crystal	space group	case	functional	longitudinal modulus used as AMSET input [GPa]
Cu2GaAlS4	I-4	-	strained cells' stresses (r2SCAN)	139
CuGa3As2Te2	P-4m2	-	strained cells' stresses (r2SCAN)	110
α-ScO(OH)	Pnma	-	strained cells' stresses (r2SCAN)	188
La3AgSnSe7	P6_3	-	strained cells' stresses (r2SCAN+rVV10)	93
CsIn5S8	C2/m	-	strained cells' stresses (r2SCAN+rVV10)	72
Zn2Si2BiAs3	C2	-	strained cells' stresses (r2SCAN)	121
Al2CO	R-3m	-	strained cells' stresses (r2SCAN)	386
CaGeTe2	Pm	-	strained cells' stresses (r2SCAN)	57
β-KSiH3	Pnma	-	strained cells' stresses (r2SCAN+rVV10)	30
arsenopyrite-type RuSbTe	-	-	strained cells' stresses (r2SCAN+rVV10)	234
MgCdZn2Te4	I-4	temperature: 300, bands: hse06, carriers: electrons, doping: 19	strained cells' stresses (r2SCAN+rVV10)	70
AgZn2GaTe4	I-42m	-	strained cells' stresses (r2SCAN+rVV10)	79